DFT results

According to r²SCAN, an O atom (bonded to 1 In, 1 Ga and 1 Zn; 2.74 Å from the defect) at an O vacancy holding one H (charge -1; as H on metal; the missing O was bonded to 2 In and 1 Zn; nearest metals In at 2.0 Å, In at 2.1 Å, Zn at 2.4 Å, Ga at 2.8 Å and Ga at 2.9 Å) in InGaZnO4 (amorphous) (remark: such values missed their lab check; a learned potential made the glass; metals trap two of the electrons, and in HSE06 such forms are almost never as stable as charge +1) has a quadrupole coupling C_Q of ¹⁷O of 3.91 MHz and a field-gradient asymmetry η of 0.34.